HSE06 hybrid DFT predicts that a palladium atom occupying an aluminum lattice site in AlN (charge +1, spin 1, about C3v symmetry, nucleus: N with 3 Al at 1.93 to 1.94 Å and 1 Pd at 2.00 Å, 2.0 Å from the atom with the most spin) has an isotropic part of the nitrogen-14 hyperfine tensor of 0.63 MHz, an axial part b of the ¹⁴N hyperfine interaction (A∥ = a_iso + 2b) of -1.86 MHz, a C_Q(¹⁴N) of 5.05 MHz, an asymmetry parameter η of 0.00, a local spin population from Voronoi analysis of -0.009 electrons and a site-projected net spin of p character (PAW sphere) of -0.008 electrons.